Computed values

- antifluorite potassium telluride, neutral tellurium vacancy, 24-atom cell, K-rich: PET-OMat-S (machine-learned potential) energy of formation 0.7 eV
- VW2Ge3Si3 (Cm), As substituting for Si (next to 2 Ge, 3 Si, 2 V and 3 W), 1 in 9: DFT-PBE DOS near E_F (about ±0.4 eV) 0.283 states/eV per atom
- InSbTe3, sheet: rSCAN calculated band gap 0.4 eV
- LiSn2As2, (11-20) film, about 8 Å thick, with Al for the outermost Sn: DFT-PBEsol calculated band gap 0.0 eV
- Sr2RuNbO6 (I4/m), (100) surface, 5.6 Å film: DFT-PBEsol average distance from each atom to its closest neighbor 1.991 Å, height difference between the highest and lowest nuclei in the film 5.060 Å, shortest nearest-neighbor distance 1.812 Å
- orthorhombic gadolinium scandate, (100) surface, 8.7 Å film: DFT-PBE average distance from each atom to its closest neighbor 2.092 Å, height difference between the highest and lowest nuclei in the film 7.433 Å, shortest nearest-neighbor distance 1.989 Å
- CdZnS2 (P3m1), (11-20) surface, 7.9 Å film: DFT-PBEsol ionization energy 6.1 eV
- beta-GaSe (P63/mmc), sheet, 3 layers: DFT (LDA) CBM depth below vacuum 4.2 eV [experiment: GaSe (phase not stated): electron affinity = 3.35 eV]
- beta-silicon nitride, indium-on-silicon substitution, 1 in 12: DFT-PBEsol unit cell dimension a 7.743 Å, c 2.959 Å, mean dopant-site bond length (CN = 4) 2.020 Å, ΔV_atom/V_atom 4.794 %
- Bi2Te3 (bismuth telluride) (R-3m): PBE+D3(BJ) unit cell dimension a 4.390 Å, c 30.25 Å, calculated density 7.902 g/cc, average distance from each atom to its closest neighbor 3.102 Å, mean nearest-neighbour (NN) distance of tellurium for a coordination number of 3 3.125 Å [experiment: a = 4.376, c = 30.39 Å (trigonal), density = 7.859 g/cm³ (hexagonal, 298 K)]
- Y2PtPdBi2 (R3m), (11-20) surface, 7.0 Å film: DFT-PBEsol average distance from each atom to its closest neighbor 2.799 Å, height difference between the highest and lowest nuclei in the film 5.098 Å, shortest nearest-neighbor distance 2.708 Å
- hexagonal tantalum disilicide, (0001) surface, 10.9 Å film: r2SCAN+rVV10 DOS near E_F (about ±0.2 eV) 0.657 states/eV per atom
- dhcp lanthanum (P63/mmc), (0001) surface, 6.1 Å film: DFT-PBE DOS near E_F (about ±0.2 eV) 1.648 states/eV per atom
- InAu3O2 (Pmma): DFT-r2SCAN V/N 19 Å^3/atom
- CaMnCoP2 (I-4m2), (100) surface, 7.6 Å film: DFT-PBEsol (remark: doubtful) DOS near E_F (about ±0.2 eV) 0.770 states/eV per atom
- Ga4Se3S3 (P1): RPBE (remark: doubtful: it includes the strain energy of another functional's geometry) E_mix (ref. Ga2Se3 and Ga2S3, both Cc) 13.29 meV/atom